crystal; space group; case; functional; remark; result
CdCu2SiS2Se2; C2, no. 5; +2.25% shear strain between [100] and [010]; DFT-HSE06; -; electron band mass 0.18 m_e
Ti8Fe6IrPt; I4/mmm; -2% biaxial strain in the (110) plane; DFT-HSE06; -; theoretical band gap 0.00 eV
Ga2B2As3Sb; P3m1, no. 156; +1% biaxial strain in the (10-10) plane; DFT-HSE06; -; cell volume per atom 19.4 A^3/atom
MgSn2Bi2; Cmc21; -; PET-MAD-S 1.6 (machine-learned potential); doubtful; "VRH shear modulus G 18.30 GPa; isotropic Young's modulus in the Voigt–Reuss–Hill (VRH) scheme 48.28 GPa; ν (Hill average) 0.319; longitudinal sound speed in the polycrystalline material 2.957 km/s; speed of sound (shear waves, polycrystal) 1.524 km/s; Debye temperature from elastic constants 166.0 K"
Ir7Nb5; Pmm2, no. 25; at 12 GPa; DFT-PBEsol; -; theoretical band gap 0.00 eV
Pt7MnSi2; I4/mmm, no. 139; -; DFT (LDA); -; "density of states within about 0.2 eV of the Fermi energy 0.430 states/eV per atom; degree of spin polarisation around E_F 13.40 %; maximum atom-resolved spin moment 3.630 Bohr magnetons"
Mo2TaS3Se3; Cm, no. 8; -; DFT (LDA); -; density of states within about 0.2 eV of the Fermi energy 0.355 states/eV per atom
C4H4BI3N2; P-1, no. 2; -; HSE06+D3(BJ); -; theoretical band gap 2.50 eV